First-principles data

Within isotropic Eliashberg theory in PBEsol, BaRh2C (P4/mmm, no. 123) is found to have a superconducting temperature by isotropic Eliashberg theory of 0.5 K.
Sr2Rh2Ir3B4 (F222, no. 22) was studied in isotropic Eliashberg theory in r²SCAN, where its superconducting temperature by isotropic Eliashberg theory equals 9.6 K.
Within isotropic Eliashberg theory in PBEsol, Ti2Ru (I4/mmm, no. 139) is found to have a superconducting temperature by isotropic Eliashberg theory of 0.5 K.